Computed values

1. hexagonal SmAgPb [P6₃mc]: PBEsol+SOC (remark: doubtful) density of states N(E) averaged over approximately E_F ± 0.2 eV 3.410 states/eV per atom
2. orthorhombic V₃SiC [Pnma], (0 0 1) surface, thickness t = 5.6 Å: r2SCAN density of states N(E) averaged over approximately E_F ± 0.2 eV 0.980 states/eV per atom
3. L12 Pt₃In, (3 1 1) surface, thickness t = 3.6 Å: r²SCAN+SOC density of states N(E) averaged over approximately E_F ± 0.2 eV 0.834 states/eV per atom
4. MgAg2Cu, (100) film, about 10 Å thick ({110} on the underlying tetragonal axes), with Pd for the outermost Ag: HSE06 (remark: doubtful) density of states N(E) averaged over approximately E_F ± 0.2 eV 0.220 states/eV per atom
5. monoclinic Sc₂CuGa₂ [C2/m]: HISS density of states N(E) averaged over approximately E_F ± 0.2 eV 0.336 states/eV per atom
6. tetragonal BaCaSb [P4/nmm], (0 0 1) surface, thickness t = 17.6 Å: LDA density of states N(E) averaged over approximately E_F ± 0.2 eV 1.503 states/eV per atom
7. Ti3Zn2Ga [P4/mmm], (110) surface, 7.9 Å film: LDA density of states N(E) averaged over approximately E_F ± 0.2 eV 1.238 states/eV per atom
8. orthorhombic CoGa₂ [Cmcm], (0 0 1) surface, thickness t = 22.4 Å: PBEsol density of states N(E) averaged over approximately E_F ± 0.2 eV 0.467 states/eV per atom
9. tetragonal Fe₅Co₂Pt₂Ni [P4mm], (1 1 0) surface, thickness t = 7.6 Å: r²SCAN+rVV10 density of states N(E) averaged over approximately E_F ± 0.2 eV 0.624 states/eV per atom, maximum spin magnetic moment on a single atom 3.421 μB
10. trigonal Cu₂SnBi [P3̄m1], (101̄0) surface, thickness t = 11.0 Å: PBEsol density of states N(E) averaged over approximately E_F ± 0.2 eV 0.335 states/eV per atom
11. 2H-VS₂, two-dimensional crystal, 2 layers thick: LDA density of states N(E) averaged over approximately E_F ± 0.2 eV 0.982 states/eV per atom, maximum spin magnetic moment on a single atom 0.000 μB
12. orthorhombic Ir₅Pt [Cmmm], (1 0 0) surface, thickness t = 5.8 Å: PBEsol density of states N(E) averaged over approximately E_F ± 0.2 eV 1.353 states/eV per atom
13. cubic HfRu₂Ge [Fm3̄m], (1 1 0) surface, thickness t = 4.4 Å: PBEsol density of states N(E) averaged over approximately E_F ± 0.2 eV 0.740 states/eV per atom
14. ZrAg2 [I4/mmm]: LDA density of states N(E) averaged over approximately E_F ± 0.2 eV 0.569 states/eV per atom, average Fermi velocity 2.470 10⁵ m/s
15. Heusler NbCo₂Al [Fm3̄m], (1 1 0) surface, thickness t = 8.3 Å: SOGGA density of states N(E) averaged over approximately E_F ± 0.2 eV 0.833 states/eV per atom, spin polarization near E_F 9.28 %, maximum spin magnetic moment on a single atom 0.476 μB
16. tetragonal WCr₄ [I4/m], (1 1 0) surface, thickness t = 9.2 Å: LDA density of states N(E) averaged over approximately E_F ± 0.2 eV 0.833 states/eV per atom